Crystal; System; Method; Remark; Bond dissociation energy at 0 K [eV]
the gas-phase dissociation TaH → Ta + H; -; PBE0-D3(BJ)//ωB97X-D3(BJ); "not checked against measurements; a ground state's spin is unsure; an atom's spin-orbit lowering may be too small"; 2.32
gas-phase dissociation GeMe3Br → GeMe3 + Br; -; CCSD(T)//ωB97X-D3(BJ); not checked against measurements; 3.88
gas-phase dissociation Ga(vinyl)3 → Ga(vinyl)2 + C2H3; -; r2SCAN-D4//ωB97X-D3(BJ); not checked against measurements; 3.38
gas-phase dissociation TeCl(NHMe) → Te(NHMe) + Cl; -; r2SCAN-D4//ωB97X-D3(BJ); not checked against measurements; 2.77
the gas-phase dissociation SiF3(OAc) → SiF2(OAc) + F; -; PBE0-D3(BJ)//ωB97X-D3(BJ); not checked against measurements; 6.71
gas-phase dissociation nPrNH2 → C2H5 + CH2NH2; parent molecule: propylamine; r2SCAN-D4//ωB97X-D3(BJ); not checked against measurements; 3.03
the gas-phase dissociation Sb(OH) → Sb + OH; -; CCSD(T)//ωB97X-D3(BJ); not checked against measurements; 2.97
Fe + OH dissociation channel of the isolated Fe(OH) molecule; -; ωB97M-V//ωB97X-D3(BJ); "not checked against measurements; a ground state's spin is unsure"; 3.23
gas-phase dissociation RuMeCl → RuCl + CH3; -; B2GP-PLYP-D3(BJ)//ωB97X-D3(BJ); "not checked against measurements; a ground state's spin is unsure"; 2.16
gas-phase SnH(SiH₃) fragmentation yielding SnH and SiH₃; -; CCSD(T)//ωB97X-D3(BJ); not checked against measurements; 2.15
gas-phase dissociation BMe3(PH3) → BMe2(PH3) + CH3; -; PBE0-D3(BJ)//ωB97X-D3(BJ); not checked against measurements; 3.38
gas-phase dissociation MoCl3(NEt2) → MoCl2(NEt2) + Cl; -; r2SCAN-D4//ωB97X-D3(BJ); not checked against measurements; 3.61
gas-phase dissociation MoOCl(OMe) → MoCl(OMe) + O; -; r2SCAN-D4//ωB97X-D3(BJ); not checked against measurements; 6.82
the gas-phase dissociation isoprene → CH2CHCCH2 + CH3; parent molecule: 2-methyl-1,3-butadiene; r2SCAN-D4//ωB97X-D3(BJ); not checked against measurements; 3.41
gas-phase dissociation IrCp → Ir + Cp; -; PBE0-D3(BJ)//ωB97X-D3(BJ); "not checked against measurements; includes a large, rough spin-orbit shift"; 2.91
the gas-phase dissociation tBuCHO → tBu + HCO; parent molecule: 2,2-dimethylpropanal; PBE0-D3(BJ)//ωB97X-D3(BJ); not checked against measurements; 3.26